{"compound": "bare GaAs(110)", "system": "C atom (bonded to H, 2 C and Pt) of intact adsorbed Pt(MeCp)Me3, coverage 0.74 per nm²", "method": "r2SCAN+rVV10", "remark": "partly dissociated, with a bond stretched by over 18%", "interatomic distance between bonded C and H atoms [Å]": 1.08, "shortest C–C bond length [Å]": 1.41, "length of the longest carbon–carbon bond [Å]": 1.48, "interatomic distance between bonded C and Pt atoms [Å]": 2.29, "height above the topmost non-hydrogen atom of the adsorbate-free surface [Å]": 1.5}
{"compound": "bare NiSi(010), in the setting Pnma, whose b is the shortest axis", "system": "C atom (bonded to H and 2 C, and to Si of the surface) of intact adsorbed CoCp2, coverage 0.89 per nm²", "method": "r2SCAN+rVV10", "remark": "the thin slab distorts; the surface is metastable, as it has a lower form; partly dissociated, with a bond stretched by over 18%; a bond of the surface opens", "interatomic distance between bonded C and H atoms [Å]": 1.09, "shortest C–C bond length [Å]": 1.46, "length of the longest carbon–carbon bond [Å]": 1.50, "adsorbate–surface C–Si bond length [Å]": 1.99, "height above the topmost non-hydrogen atom of the adsorbate-free surface [Å]": 1.9}
{"compound": "(101) surface of α-cristobalite SiO2 with a single-silanol density of 4.9 nm⁻²", "system": "C atom (in a molecule with no bond to the surface; bonded to 3 H and Si) of intact adsorbed SiMe(OMe)3, adsorption density 0.61 nm⁻²", "method": "r2SCAN+rVV10", "interatomic distance between bonded C and H atoms [Å]": 1.09, "interatomic distance between bonded C and Si atoms [Å]": 1.85, "height above the topmost non-hydrogen atom of the adsorbate-free surface [Å]": 3.8}
{"compound": "hydroxylated monoclinic ZrO2(-111), with 4.5 bridging OH per nm²", "system": "C atom (bonded to H, 2 C and Pt; one of 3 alike) of intact adsorbed Pt(MeCp)Me3, coverage 0.75 per nm²", "method": "r2SCAN+rVV10", "interatomic distance between bonded C and H atoms [Å]": 1.08, "shortest C–C bond length [Å]": 1.41, "length of the longest carbon–carbon bond [Å]": 1.44, "interatomic distance between bonded C and Pt atoms [Å]": 2.33, "height above the topmost non-hydrogen atom of the adsorbate-free surface [Å]": 1.7}
{"compound": "hydroxylated anatase TiO2(001), with 4.7 terminal OH per nm²", "system": "C atom (in C3H9O3Ti; bonded to 3 H and O; one of 3 alike) of the adsorbed product of the step O-H* + Ti(OMe)4 → O-Ti(OMe)3* + MeOH, coverage 0.78 per nm²", "method": "r2SCAN+rVV10", "remark": "the real surface's full reconstruction is left out; the product may have lower forms", "interatomic distance between bonded C and H atoms [Å]": 1.09, "interatomic distance between bonded C and O atoms [Å]": 1.42, "height above the topmost non-hydrogen atom of the adsorbate-free surface [Å]": 1.3}
{"compound": "bare TiN(100)", "system": "C atom (in C5H5; bonded to H and 2 C; C-C 1.41 Å) of reacted NiCp2 (split into C5H5Ni (on N) and C5H5 (on Ti)), coverage 0.86 per nm²", "method": "r2SCAN+rVV10", "remark": "other products may be lower", "interatomic distance between bonded C and H atoms [Å]": 1.08, "height above the topmost non-hydrogen atom of the adsorbate-free surface [Å]": 2.5}
{"compound": "pristine Ta(110)", "system": "C atom (in C2H5; bonded to 2 H and C, and to 3 Ta of the surface) of reacted ZnEt2 (split into C2H5Zn (on Ta) and C2H5 (on Ta)), adsorption density 0.81 nm⁻²", "method": "r2SCAN+rVV10", "remark": "other products may be lower", "interatomic distance between bonded C and H atoms [Å]": 1.13, "C–C bond length [Å]": 1.53, "distance from C to the nearest surface Ta atom [Å]": 2.33, "d_max(C–Ta_surf) [Å]": 2.47, "height above the topmost non-hydrogen atom of the adsorbate-free surface [Å]": 1.7}
{"compound": "pristine Co(0001)", "system": "C atom (bonded to H and 2 N; C-N 1.32 to 1.34 Å) of intact adsorbed 1,2,4-triazole, adsorption density 1.19 nm⁻²", "method": "r2SCAN+rVV10", "interatomic distance between bonded C and H atoms [Å]": 1.08, "height above the topmost non-hydrogen atom of the adsorbate-free surface [Å]": 4.2}
{"compound": "NH2/NH-terminated β-Si3N4(0001) with 6.0 NH2 nm⁻² and 6.0 NH nm⁻²", "system": "C atom (in a molecule with no bond to the surface; bonded to H and 2 C) of intact adsorbed 2,2,6,6-tetramethyl-3,5-heptanedione (enol), adsorption density 0.67 nm⁻²", "method": "r2SCAN+rVV10", "interatomic distance between bonded C and H atoms [Å]": 1.08, "shortest C–C bond length [Å]": 1.38, "length of the longest carbon–carbon bond [Å]": 1.43, "height above the topmost non-hydrogen atom of the adsorbate-free surface [Å]": 3.4}
{"compound": "pristine Ru(0001)", "system": "C atom (bonded to H, 2 C and Hf; one of 6 alike) of intact adsorbed HfCp2Me2, adsorption density 0.99 nm⁻²", "method": "r2SCAN+rVV10", "remark": "partly dissociated, with a bond stretched by over 18%", "interatomic distance between bonded C and H atoms [Å]": 1.08, "shortest C–C bond length [Å]": 1.41, "length of the longest carbon–carbon bond [Å]": 1.42, "interatomic distance between bonded C and Hf atoms [Å]": 2.53, "height above the topmost non-hydrogen atom of the adsorbate-free surface [Å]": 3.4}
{"compound": "Mo(110) with one threefold-site O atom per two top-layer Mo atoms (2×1 periodicity)", "system": "C atom (in C4H10O3P; bonded to 2 H and 2 C; one of 2 alike) of reacted BuPO3H2 (split into C4H10O3P (on Mo) and H (on O)), adsorption density 0.55 nm⁻²", "method": "r2SCAN+rVV10", "remark": "other products may be lower", "interatomic distance between bonded C and H atoms [Å]": 1.10, "C–C bond length [Å]": 1.52, "height above the topmost non-hydrogen atom of the adsorbate-free surface [Å]": 3.9}
{"compound": "non-crystalline InGaZnO4 carrying 6.9 OH per nm² of surface", "system": "C atom (bonded to 3 H and C; one of 4 alike) of intact adsorbed SiH2(NEt2)2, adsorption density 0.43 nm⁻²", "method": "r2SCAN+rVV10", "remark": "one small patch, and a learned potential made the glass; the surface is metastable, as it has a lower form; at best metastable, as a reacted form is lower; a bond of the surface opens", "interatomic distance between bonded C and H atoms [Å]": 1.09, "C–C bond length [Å]": 1.53, "height above the topmost non-hydrogen atom of the adsorbate-free surface [Å]": 2.9}